Calculated properties

## ordered Sn0.125Ge0.875Se (#8)
rVV10 results
energy of formation: -0.3 eV/atom

## SnSi5C6 (#156)
DFT-PBEsol results
remark: doubtful: it includes the strain energy of another functional's geometry
energy of formation: 0.0 eV/atom

## NaBrF (I4/mmm), at 4.5 GPa
PET-MAD-S 1.6 (machine-learned potential) results
volume: 17 Å³/atom

## FeLa2NaO6 (#148)
DFT-PBEsol results
energy of formation: -2.5 eV/atom